Calculated properties

When the point defect Al_Ga in orthorhombic Ga₂Se₃ (1 of 18 replaced) is calculated with r²SCAN, the unit-cell edge length a is 3.856 Å, the cell length b is 11.65 Å, the cell parameter along the c axis is 5.635 Å, the average distance from the impurity site to the 4 nearest atoms is 2.408 Å and the ΔV/V (per-atom volumes) is 0.005 %.
We ran SOGGA11-X on H₄CoO₂Br₂ (C2/m) (remark: doubtful) and found that its calculated largest gap near E_F is 6.545 eV.
We ran HSE06 on the (110) facet of B27 TiSi (6.3 Å slab) and found that its calculated bandgap is 0.0 eV. As measured, bulk TiSi (Pnma) has a band gap of 0 eV (metallic, no gap).
We ran HSE06 on Ge substituting for P (site 2 of 5) in In4Ga2P5As (Cm) (1 in 15) and found that its calculated largest gap near E_F is 1.049 eV and its calculated energy gap between occupied and unoccupied states is 0.000 eV.
We ran r²SCAN on a (100) slab of intermetallic Mg₄PdAl (~10 Å thick, outermost Mg replaced by Ag) (remark: doubtful) and found that its density of states N(E) averaged over approximately E_F ± 0.2 eV is 0.353 states/eV per atom.
When a (101) slab of Fe₄CoSi (iron cobalt silicide) (≈11-Å-thick layer, indices in the ordered crystal's lattice basis) is calculated with HSE06, the density of states N(E) averaged over approximately E_F ± 0.2 eV is 0.232 states/eV per atom, the spin polarization near the Fermi level is -17.80 % and the largest local magnetic moment (spin contribution) is 3.229 Bohr magnetons.
When the point defect Li_Ga in Zr₄GaSi (zirconium gallium silicide) (I422) (1 of 4 replaced) is calculated with r²SCAN, the energy of substitution is 2.5 eV.
When the neutral point defect V_P (site 4 of 6) in In₈P₆AsSb (Pm) (32-atom supercell, referenced to the pure elements) is calculated with HSE06 (remark: doubtful: it includes the strain energy of another functional's geometry), the formation energy E_f is 2.9 eV.
We ran SevenNet-0 (machine-learned potential) on the (110) surface of Ta5VMo4 (P4/mmm) (9.0 Å film) and found that its surface energy σ is 2.6 J m-2.
We ran PBEsol on the point defect N_O (2-fold site) in GdSeO₃Cl (Pnma) (1 of 12 replaced) and found that its calculated largest gap near E_F is 2.000 eV and its calculated energy gap between occupied and unoccupied states is 0.653 eV.
We ran PBEsol on the (100) facet of intermetallic La₂Rh₂In₃ (C2/m) (9.4 Å slab) and found that its surface energy σ is 1.1 J m-2.
When the (112̄0) facet of Pb₂Cd₂SnSe₅ (lead cadmium tin selenide) (R3̄m) (8.4 Å slab) is calculated with HSE06, the calculated minimum direct band gap is 1.481 eV.
We ran WC on the (110) surface of TaPt8 (I4/mmm) (11.8 Å film) (remark: doubtful: it includes the strain energy of another functional's geometry) and found that its surface energy σ is 2.2 J m-2.
We ran r²SCAN on a neutral Br-on-Pb antisite in BaPbHgO2Br2 (Cm) (28-atom cell, from the pure elements) and found that its formation energy E_f is 4.2 eV.
When the neutral point defect Kᵢ in KNa₂SbCl₆ (R3) (30 atoms per supercell) is calculated with PBEsol, the total spin magnetic moment of the cell is 1 Bohr magnetons and the largest local magnetic moment (spin contribution) is 0.388 Bohr magnetons.
When the neutral point defect V_Rb in RbLiCl₂ (rubidium lithium chloride) (P4/nmm) (32 atoms per supercell) is calculated with PBEsol (remark: doubtful), the total spin magnetic moment of the cell is 0.220 Bohr magnetons and the largest local magnetic moment (spin contribution) is 0.018 Bohr magnetons.
When the point defect Lu_Mo in MoP (molybdenum phosphide) (P3m1) (1 of 18 replaced) is calculated with PET-MAD-S 1.6 (machine-learned potential), the energy of substitution is -0.4 eV.
We ran BEEF-vdW on Sn substituting for In (site 3 of 4) in ScIn4AlN6 (P3m1) (1 in 16) and found that its calculated largest gap near E_F is 0.683 eV and its calculated energy gap between occupied and unoccupied states is 0.000 eV.
When Pd7Te (Fm-3m) is calculated with MS2, the density of states N(E) averaged over approximately E_F ± 0.4 eV is 1.159 states/eV per atom.
We ran LDA on the point defect Ga_Ni (next to 2 Ag, 4 Cu, 4 Ni and 2 Sn) in intermetallic Ni₈AgCu₄Sn₃ (Pmmm) (1 of 16 replaced) and found that its density of states N(E) averaged over approximately E_F ± 0.4 eV is 0.509 states/eV per atom.
We ran rVV10 on Ti₂Mo₃S₁₀ (titanium molybdenum sulfide) (Cm) (remark: without LO-TO splitting) and found that its maximum zone-center phonon frequency (no LO-TO splitting) is 402 cm^-1.
When the point defect Se_Bi in anti-Ruddlesden–Popper Ca₄Bi₂O (1 of 10 replaced) is calculated with PBEsol, the energy of substitution is -0.7 eV.
When intermetallic Co₃Pt₄Ni (I4/mmm) is calculated with PBEsol+DMFT, the largest persistent d-electron local moment in the paramagnet is 1.567 Bohr magnetons, the largest instantaneous d-shell magnetic moment is 1.900 Bohr magnetons and the effective mass enhancement is 3.233.
When CsRbScAgF₆ (R3) is calculated with HSE06, the cell volume per atom is 18 A^3/atom.